Simulation summary

We ran r2SCAN+rVV10 on CoSi₂(111) deposited on Ga₂Te₅(101) and found that its shortest nearest-neighbour distance across the interface is 2.37 Å and its interfacial dipole is 0.746 eV.
When Al(111) deposited on Sb₂Te₃(0001) is calculated with r2SCAN+rVV10, the shortest nearest-neighbour distance across the interface is 2.86 Å and the interfacial dipole is -0.260 eV.
When CuBSe₂(101) deposited on BiAlO₃(112̄0) is calculated with r2SCAN+rVV10, the shortest nearest-neighbour distance across the interface is 1.35 Å.
When Ti₂N(210) deposited on SrGeTeO₆(112̄0) is calculated with r2SCAN+rVV10, the shortest nearest-neighbour distance across the interface is 1.90 Å and the interfacial dipole is -0.899 eV.
We ran r2SCAN+rVV10 on Fm-3m Cu(111) on P63/m Sr3GaN3(0001) and found that its shortest nearest-neighbour distance across the interface is 2.10 Å and its interfacial dipole is 2.49 eV.
When Pm-3m MgAu(100) on P4/nmm PbBrF(001) is calculated with r2SCAN+rVV10, the shortest nearest-neighbour distance across the interface is 2.59 Å and the interfacial dipole is -0.979 eV.
When Mo₅Si₃(100) deposited on ZnSb₂O₆(100) is calculated with r2SCAN+rVV10, the shortest nearest-neighbour distance across the interface is 2.01 Å and the interfacial dipole is -2.07 eV.
When ScRh₃(100) deposited on NdS₂(100) is calculated with r2SCAN+rVV10, the shortest nearest-neighbour distance across the interface is 2.38 Å and the interfacial dipole is 0.192 eV.
We ran r2SCAN+rVV10 on NdZn(111) deposited on K₂O(111) and found that its shortest nearest-neighbour distance across the interface is 2.14 Å and its interfacial dipole is 2.06 eV.
When BeS(110) deposited on Si(111) is calculated with r2SCAN+rVV10, the shortest nearest-neighbour distance across the interface is 2.22 Å.
We ran r2SCAN+rVV10 on Fm-3m Au(111) on Pnma YAlO3(100) and found that its shortest nearest-neighbour distance across the interface is 2.31 Å and its interfacial dipole is 0.781 eV.
We ran r2SCAN+rVV10 on Cu₃Au(111) deposited on La₂O₂Se(0001) and found that its shortest nearest-neighbour distance across the interface is 2.05 Å and its interfacial dipole is 1.70 eV.